AsBaIn (space group Pnma) by r²SCAN => lattice constant a 7.944 angstrom, lattice parameter b 5.066 angstrom, length of lattice vector c 9.619 angstrom, ρ_calc 5.612 g/cm^3, mean NN distance 2.896 angstrom, separation of the closest pair of atoms 2.707 angstrom
CGaHf₂ (space group R-3m), neutral point defect v_Ga, 28 atoms per supercell by GGA-PBEsol => mean density of states in a window of roughly ±0.4 eV centred on EF 0.367 states/eV per atom
lead hafnate (space group R-3), (11-20)-oriented surface, d_slab = 11.0 Å by HSE => γ_surf 0.69 J m-2
brookite titania, (010)-oriented surface, d_slab = 9.2 Å by GGA-PBEsol => electron affinity χ 5.31 eV [measured: TiO2 (phase not stated): electron affinity = 4.1 eV]
GeSi₁₃ (space group Cm) by GFN1-xTB (tight binding) => bulk elastic modulus 83 GPa
CaIrY (space group F-43m), (110)-oriented surface, d_slab = 7.1 Å by TASK => ionization energy 2.46 eV
CaV2O6 (space group C2/c) by GGA-PBEsol => lowest Γ-point phonon frequency excluding acoustic modes (imaginary reported as negative) 38.64 cm⁻¹
CaPt₅Sb (space group P-1), neutral point defect v_Pt (12-fold site), vs. pure elements, 42 atoms/cell by GGA-PBEsol => ΔEf 0.61 eV